{"formula": "Y2TiNbSi2", "sg": "#115", "xc": "DFT (r2SCAN)", "average QTAIM atomic volume of Y [Å³]": 17.2, "average QTAIM atomic volume of Ti [Å³]": 12.1, "average QTAIM atomic volume of Nb [Å³]": 19.6, "average QTAIM atomic volume of Si [Å³]": 29.0}
{"formula": "Ba2In5As5", "sg": "#62", "xc": "r2SCAN+rVV10", "average QTAIM atomic volume of Ba [Å³]": 28.3, "average QTAIM atomic volume of In [Å³]": 23.9, "average QTAIM atomic volume of As [Å³]": 32.7}
{"formula": "BaIrPd2In4", "sg": "#166", "xc": "DFT (r2SCAN)", "average QTAIM atomic volume of Ba [Å³]": 31.1, "average QTAIM atomic volume of Ir [Å³]": 21.0, "average QTAIM atomic volume of Pd [Å³]": 22.4, "average QTAIM atomic volume of In [Å³]": 22.4}
{"formula": "CsHI3", "sg": "#2", "xc": "r2SCAN+rVV10", "average QTAIM atomic volume of Cs [Å³]": 39.8, "average QTAIM atomic volume of H [Å³]": 5.8, "average QTAIM atomic volume of I [Å³]": 50.7}
{"formula": "SrZnO2", "sg": "I-42d", "xc": "DFT (r2SCAN)", "average QTAIM atomic volume of Sr [Å³]": 16.7, "average QTAIM atomic volume of Zn [Å³]": 10.8, "average QTAIM atomic volume of O [Å³]": 14.7}
{"formula": "Ni4Ir2Pt3", "sg": "#12", "xc": "DFT (r2SCAN)", "average QTAIM atomic volume of Ni [Å³]": 10.3, "average QTAIM atomic volume of Ir [Å³]": 14.9, "average QTAIM atomic volume of Pt [Å³]": 16.1}
{"formula": "Sr4Au3Ge", "sg": "#25", "xc": "DFT (r2SCAN)", "average QTAIM atomic volume of Sr [Å³]": 21.2, "average QTAIM atomic volume of Au [Å³]": 37.9, "average QTAIM atomic volume of Ge [Å³]": 37.3}
{"formula": "Ba3Ca2Si2N6", "sg": "C2/c", "xc": "DFT (r2SCAN)", "average QTAIM atomic volume of Ba [Å³]": 25.2, "average QTAIM atomic volume of Ca [Å³]": 13.6, "average QTAIM atomic volume of Si [Å³]": 3.6, "average QTAIM atomic volume of N [Å³]": 19.0}
{"formula": "thallium indium disulfide-III", "xc": "DFT (r2SCAN)", "average QTAIM atomic volume of Tl [Å³]": 28.8, "average QTAIM atomic volume of In [Å³]": 15.4, "average QTAIM atomic volume of S [Å³]": 26.3}
{"formula": "Ta2FeCo", "sg": "Amm2", "xc": "DFT (r2SCAN)", "average QTAIM atomic volume of Ta [Å³]": 14.0, "average QTAIM atomic volume of Fe [Å³]": 14.2, "average QTAIM atomic volume of Co [Å³]": 14.3}
{"formula": "Sc2Ti4Sn3N3", "sg": "#15", "xc": "DFT (r2SCAN)", "average QTAIM atomic volume of Sc [Å³]": 10.2, "average QTAIM atomic volume of Ti [Å³]": 10.4, "average QTAIM atomic volume of Sn [Å³]": 27.0, "average QTAIM atomic volume of N [Å³]": 13.0}
{"formula": "Ba2Ti4O9F2", "sg": "#12", "xc": "DFT (r2SCAN)", "average QTAIM atomic volume of Ba [Å³]": 21.9, "average QTAIM atomic volume of Ti [Å³]": 7.0, "average QTAIM atomic volume of O [Å³]": 13.3, "average QTAIM atomic volume of F [Å³]": 12.8}
{"formula": "RbUO3I", "sg": "P21/m", "xc": "r2SCAN+rVV10", "average QTAIM atomic volume of Rb [Å³]": 27.0, "average QTAIM atomic volume of U [Å³]": 15.4, "average QTAIM atomic volume of O [Å³]": 16.1, "average QTAIM atomic volume of I [Å³]": 47.9}
{"formula": "Ba2ScPt4Ga3", "sg": "#115", "xc": "DFT (r2SCAN)", "average QTAIM atomic volume of Ba [Å³]": 24.4, "average QTAIM atomic volume of Sc [Å³]": 11.9, "average QTAIM atomic volume of Pt [Å³]": 26.9, "average QTAIM atomic volume of Ga [Å³]": 16.0}
{"formula": "AcFeO3", "sg": "#74", "xc": "r2SCAN+U", "average QTAIM atomic volume of Fe [Å³]": 7.2, "average QTAIM atomic volume of Ac [Å³]": 20.0, "average QTAIM atomic volume of O [Å³]": 12.1}
{"formula": "HfNiPdAl", "sg": "P63mc", "xc": "DFT (r2SCAN)", "average QTAIM atomic volume of Hf [Å³]": 13.7, "average QTAIM atomic volume of Ni [Å³]": 17.9, "average QTAIM atomic volume of Pd [Å³]": 22.5, "average QTAIM atomic volume of Al [Å³]": 8.1}
{"formula": "RhGeSb", "sg": "#14", "xc": "DFT (r2SCAN)", "average QTAIM atomic volume of Rh [Å³]": 18.7, "average QTAIM atomic volume of Ge [Å³]": 17.5, "average QTAIM atomic volume of Sb [Å³]": 23.5}
{"formula": "Zr6PtBi", "sg": "#200", "xc": "DFT (r2SCAN)", "average QTAIM atomic volume of Zr [Å³]": 18.4, "average QTAIM atomic volume of Pt [Å³]": 30.9, "average QTAIM atomic volume of Bi [Å³]": 30.4}
{"formula": "Rb2SnBr2Cl4", "sg": "#139", "xc": "r2SCAN+rVV10", "average QTAIM atomic volume of Rb [Å³]": 28.1, "average QTAIM atomic volume of Sn [Å³]": 12.9, "average QTAIM atomic volume of Br [Å³]": 35.9, "average QTAIM atomic volume of Cl [Å³]": 31.5}
{"formula": "SrSn", "sg": "#63", "xc": "DFT (r2SCAN)", "average QTAIM atomic volume of Sr [Å³]": 22.8, "average QTAIM atomic volume of Sn [Å³]": 47.0}
{"formula": "NaTa3N5", "sg": "#63", "xc": "DFT (r2SCAN)", "average QTAIM atomic volume of Na [Å³]": 7.2, "average QTAIM atomic volume of Ta [Å³]": 10.3, "average QTAIM atomic volume of N [Å³]": 13.6}
{"formula": "CdBeSe2", "sg": "Cm", "xc": "DFT (r2SCAN)", "average QTAIM atomic volume of Cd [Å³]": 21.0, "average QTAIM atomic volume of Be [Å³]": 2.5, "average QTAIM atomic volume of Se [Å³]": 32.9}
{"formula": "LaRu2CP", "sg": "#63", "xc": "DFT (r2SCAN)", "average QTAIM atomic volume of La [Å³]": 18.8, "average QTAIM atomic volume of Ru [Å³]": 15.9, "average QTAIM atomic volume of C [Å³]": 11.5, "average QTAIM atomic volume of P [Å³]": 16.0}
{"formula": "Ba5As4", "sg": "Cmce", "xc": "r2SCAN+rVV10", "average QTAIM atomic volume of Ba [Å³]": 29.4, "average QTAIM atomic volume of As [Å³]": 40.8}
{"formula": "CrRu4Ga3", "sg": "#139", "xc": "DFT (r2SCAN)", "average QTAIM atomic volume of Cr [Å³]": 9.6, "average QTAIM atomic volume of Ru [Å³]": 16.3, "average QTAIM atomic volume of Ga [Å³]": 10.9}
{"formula": "C16H6Cl14Si2", "sg": "#2", "xc": "r2SCAN+rVV10", "average QTAIM atomic volume of Si [Å³]": 4.5, "average QTAIM atomic volume of C [Å³]": 9.3, "average QTAIM atomic volume of H [Å³]": 6.2, "average QTAIM atomic volume of Cl [Å³]": 30.9}
{"formula": "Co2AuS4", "sg": "#227", "xc": "DFT (r2SCAN)", "average QTAIM atomic volume of Co [Å³]": 9.3, "average QTAIM atomic volume of Au [Å³]": 22.2, "average QTAIM atomic volume of S [Å³]": 18.0}
{"formula": "MgB", "sg": "#69", "xc": "DFT (r2SCAN)", "average QTAIM atomic volume of Mg [Å³]": 11.6, "average QTAIM atomic volume of B [Å³]": 13.8}
{"formula": "RbTlFeCl5", "sg": "#15", "xc": "r2SCAN+U+rVV10", "average QTAIM atomic volume of Rb [Å³]": 28.7, "average QTAIM atomic volume of Tl [Å³]": 34.7, "average QTAIM atomic volume of Fe [Å³]": 11.1, "average QTAIM atomic volume of Cl [Å³]": 33.8}
{"formula": "Fr2PdBr5", "sg": "P4/mmm", "xc": "r2SCAN+rVV10", "average QTAIM atomic volume of Fr [Å³]": 41.7, "average QTAIM atomic volume of Pd [Å³]": 15.2, "average QTAIM atomic volume of Br [Å³]": 35.7}
{"formula": "La2Ni6ZnGe", "sg": "#12", "xc": "DFT (r2SCAN)", "average QTAIM atomic volume of La [Å³]": 21.9, "average QTAIM atomic volume of Ni [Å³]": 14.9, "average QTAIM atomic volume of Zn [Å³]": 15.6, "average QTAIM atomic volume of Ge [Å³]": 18.1}
{"formula": "Sc5Bi4Te", "sg": "#87", "xc": "r2SCAN+rVV10", "average QTAIM atomic volume of Sc [Å³]": 12.7, "average QTAIM atomic volume of Bi [Å³]": 40.5, "average QTAIM atomic volume of Te [Å³]": 38.9}